Simulation summary

isolated neutral Cu–Se diatomic system, lowest state found, classical two-body scattering using the repulsive portion of V(R), COM collision energy by scalar-relativistic Hartree-Fock (remark: not checked against measurements) -> diffusion cross-section Q⁽¹⁾ at E = 100 eV 3.62 Å², diffusion cross-section Q⁽¹⁾ at E = 300 eV 2.32 Å², diffusion cross-section Q⁽¹⁾ at E = 1000 eV 1.30 Å², diffusion cross-section Q⁽¹⁾ at E = 3000 eV 0.662 Å²
Co (space group P6_3/mmc), tungsten on the cobalt site at the prism-plane a-type edge dislocation, slip vector 1/3⟨11-20⟩, slip plane (1-100), dislocation line parallel to [0001], linear defect density 1 per 8.2 Å by r2SCAN on RPBE geometries (remark: this method missed its lab check in other metals; relaxed with another moment than this method's; this method wrongly puts fcc cobalt below hcp) -> defect–dislocation interaction energy, with attraction counted as positive 0.63 eV
OH-terminated amorphous SiO2 (4.1 OH nm⁻²), reaction O-H* + Hf(OtBu)4 → O-Hf(OtBu)3* + tBuOH (Hf(OtBu)4 = tetrakis(tert-butoxo)hafnium) at a full inhibitor layer of butylphosphonic acid (bound by BuPO3H2 + OH* → PC4H10O3* + H2O; 3.4 per nm²), less one molecule per cell,, 1.45 nm² supercell by r2SCAN+rVV10 (remark: not checked against measurements; one patch of a glass that a learned potential made; the separated products may be too high; the slab has a lower form) -> reaction energy to the fully separated products, referenced to the separated reactants 0.23 eV
MgAg2Cd (space group Fm-3m) by r²SCAN (remark: not checked against measurements) -> PDOS_Cd-p(E_F)/ΣPDOS(E_F) 16 %
H-transfer step from adsorbed CH2CHC to the Ir(211) surface, CH2CHC* → CH2CC* + H* by RPBE//rev-vdW-DF2 (remark: not checked against measurements) -> ΔE of reaction with adsorbates at infinite separation -0.38 eV
gas-phase dissociative electron attachment e⁻ + MnCp(OH) → MnCp + OH⁻ by B2GP-PLYP-D3(BJ)//ωB97X-D3(BJ) (remark: not checked against measurements) -> thermochemical reaction threshold ΔE(0 K) 2.41 eV
isolated neutral Ca–Ga diatomic system, lowest state found, classical two-body scattering using the repulsive portion of V(R), COM collision energy by scalar-relativistic r2SCAN (remark: not checked against measurements) -> diffusion cross-section Q⁽¹⁾ at E = 100 eV 3.68 Å², diffusion cross-section Q⁽¹⁾ at E = 300 eV 2.11 Å², diffusion cross-section Q⁽¹⁾ at E = 1000 eV 1.06 Å², diffusion cross-section Q⁽¹⁾ at E = 3000 eV 0.532 Å²
bare Si0.5Ge0.5(100)-p(2×2) with asymmetric dimers, recoil ejection of Si from the surface, kick 50° from the outward normal at a random open azimuth to the Si atom, which has 3 Si-Ge bonds to the surface and lies 0.88 Å below the highest atom, 1.22 nm² cell at 0 K by r2SCAN molecular dynamics (remark: not checked against measurements; it probably has to squeeze past another atom) -> threshold energy for recoil ejection 6.93 eV, threshold recoil energy divided by the unrelaxed removal energy 1.17
coincidence interface of C54 TiSi2(001) with Ru(0001), matched at 1:3 surface cells, rotated by 29.9°, Ru strained by 2% and 1.4%, with a the shortest axis and c the longest by GGA-PBEsol (remark: the same calculation in r2SCAN missed its lab check; an idealized interface) -> adhesion energy 5.19 J/m²
Mg and Ta co-doped wurtzite GaN (33.3% and 16.7% of cation sites, respectively), stress-free, Ga24Mg16Ta8N48 SQS supercell, one configuration by r²SCAN (remark: not checked against measurements) -> √(C_33^D/ρ) 6.21 km s⁻¹
amorphous indium gallium zinc oxide with an atomic ratio of In:Ga:Zn = 4:2:3, metal with a share of the trapped electrons at an O vacancy holding one H (charge -1; with two electrons trapped on metals) by r2SCAN ΔSCF (remark: not checked against measurements; a learned potential made the glass; most sites may ionize in a larger cell; some sites include a lasting rearrangement of the glass; most sites are probably less stable than at charge +1) -> In 3d binding energy shift scatter (1σ, 18 sites where the selected atom is In) 0.29 eV
amorphous indium gallium zinc oxide with an atomic ratio of In:Ga:Zn = 1:4:1, Ga atom (bonded to 4 O; 3.62 Å from the defect) at an O vacancy (charge +2; the missing O was bonded to 1 In and 2 Ga; nearest metals In at 2.2 Å, Ga at 2.7 Å, Ga at 2.8 Å, In at 3.3 Å and Ga at 3.5 Å) by LAK on r2SCAN geometries (remark: such values missed their lab check; a learned potential made the glass) -> C_Q (e²qQ/h) of ⁷¹Ga 14.3 MHz
W (space group Im-3m), in shear on (110) along [1-10], other stresses relaxed by GGA-PBEsol (remark: not checked against measurements) -> engineering shear strain γ_m corresponding to the stress maximum 16.5 %
chlorinated monoclinic HfO2(-111), with 2.3 terminal Cl and 6.9 bridging Cl per nm², etch step *HfCl3 + HF(g) → *HfCl3-F + H (on 1 O) (HF splitting its H-F bond), 1.31 nm² cell by r2SCAN+rVV10 (remark: includes the strain of a crowded layer) -> Bader charge of the reacting O atom at the transition state -1.35 e, Bader charge of the reacting Hf atom at the transition state 2.67 e, Bader charge of the reacting F atom at the transition state -0.73 e, Bader charge of the reacting H atom at the transition state 0.67 e
ZnTe (space group F-43m), antiphase boundary on (110), after sliding sideways from the ideal structure, under 2% tensile biaxial strain in the plane by HSE06 on r2SCAN geometries (remark: not checked against measurements) -> fault energy per unit area 1176 mJ/m²
perovskite SrTiO3 with 1 Ti replaced by Hf in a supercell of 4 formula units, (110) epilayer with 0% biaxial strain, sp. gr. P1, pseudocubic a ≤ b by GGA-PBEsol (remark: not checked against measurements; for one orientation of the dopants; the cell is polar, so this may be a frozen ferroelectric's response; omits the quantum motion that keeps real SrTiO3 non-polar; includes local shifts around the defects) -> ionic polarization calculated from formal charges 14.0 μC/cm2
CoSi2 (space group Fm-3m), suspended (111)-oriented film, 0.82 nm in thickness,, 8 atomic planes, both surfaces truncated at the Si plane 1.53 Å above the next Si plane by RPBE on rescaled r2SCAN geometries (remark: this method missed its lab check on elements' work functions) -> work function 5.52 eV
reactant complex of the gas-phase oxidative addition Ru(C2H5)Cp(CO) + SiH2Cl2 → Ru(SiH2Cl)(C2H5)CpCl(CO), spin multiplicity 1 by ωB97X-D3(BJ) -> relative entropy at 298 K and 1 bar (vs. separated reactants) -180.6 J/(mol K), internuclear distance R(Ru–H) of the additional bond between the two reactant fragments 1.60 angstrom, Ru–H Mayer BO (additional inter-reactant bond) 0.61, Hirshfeld charge of the first reactant fragment 0.22 e
AlN, Mg_i diffusion, path: the lowest for long-range travel within one plane, charge +2 by GGA-PBEsol (remark: not checked against measurements) -> E_mig 1.66 eV
initially clean NiSi(010) (Pnma setting, b the shortest axis) after adsorption of 28.3 H/nm², 1.13 nm² surface cell by r2SCAN+rVV10 (remark: a rebuilt layer, which a real surface needn't reach; the starting surface has a lower form) -> mean QTAIM (Bader) atomic charge in the starting surface, surface Ni subsequently bonded to 1 added H -0.55 e, mean net atomic charge (Bader) after modification, surface Ni with 1 added H neighbours -0.42 e, initial mean bond distance to back-bonded Si neighbours, intact bonds, for surface Ni that takes up 1 added H 2.338 angstrom, d_bb(Ni–Si), mean over intact back bonds, after modification, surface Ni bonded to 1 added H 2.320 angstrom
amorphous InZnO_x (In/Zn = 1/3), In atom (bonded to 6 O; 3.48 Å from the defect) at an O vacancy holding two H (charge 0; as two H on metals; the missing O was bonded to 2 In and 2 Zn; nearest metals Zn at 1.9 Å, Zn at 2.3 Å, In at 2.4 Å, In at 2.6 Å and Zn at 2.7 Å) by r²SCAN (remark: not checked against measurements; a learned potential made the glass; includes a lasting rearrangement of the glass; with the core hole its sign may differ) -> initial-state In 1s core-level binding energy shift relative to the In average in the defect-free film 0.05 eV, change in the atom's initial-state In 1s binding energy on introducing the defect -0.03 eV
amorphous indium gallium zinc oxide with an atomic ratio of In:Ga:Zn = 2:1:3, hydroxyl's O at interstitial H (charge -1; with two electrons trapped on metals) by LAK ΔSCF on r2SCAN geometries (remark: a learned potential made the glass; without the cell's charged background, about 0.2 eV higher per unit of positive charge; most sites may ionize in a larger cell; most sites include a lasting rearrangement of the glass; most sites are probably less stable than at charge +1) -> site-averaged O 1s CLS (8 sites, site BE minus mean O BE in the defect-free film) 0.91 eV, O 1s binding energy minus its mean over O atoms in the defect-free film, lowest of 8 sites -0.04 eV, shift in O 1s core-electron binding energy (ΔCEBE) from the O average of the film without defects, maximum of 8 sites 1.48 eV
one Al atom on free-standing graphene with a six-atom hole (one ring) whose 6 rim atoms each carry one H, where it lands by r2SCAN+rVV10 -> atoms-in-molecules (AIM) charge on Al 0.81 e, μ_Al (Hirshfeld) 0.25 μ_B, total magnetization 1 μ_B, shortest Al–C interatomic distance 2.35 angstrom
Si3N4(10-10) (β phase, NH2: 4.5 nm⁻², NH: 4.5 nm⁻²), Hf atom (in C6H18HfN3; bonded to 3 N, and to 2 N of the surface) of the adsorbed product of the step N-H* + Hf(NMe2)4 → N-Hf(NMe2)3* + HNMe2, 0.76 nm⁻² coverage by PBEsol ΔSCF on r2SCAN+rVV10 geometries (remark: its lab check passed, but had no case like this; its calibration, in a metal, may not carry over; the product may have lower forms; less sure for a transition metal in a compound) -> Hf 4f7/2 core ionization energy (relative to the vacuum level of the surface with no adsorbate, calibrated using one experimental peak) 18.94 eV